Simulation summary

Sc4GaC2Bi [P-6m2], neutral Bi vacancy, 32-atom cell, from the pure elements | MACE-MPA-0 (machine-learned potential) | E_form: 1.35 eV
Zr-Pd-Al compound Zr2PdAl3 [P63/mmc], (10-10) surface, slab thickness = 13.9 Å | r2SCAN meta-GGA | electron work function: 3.74 eV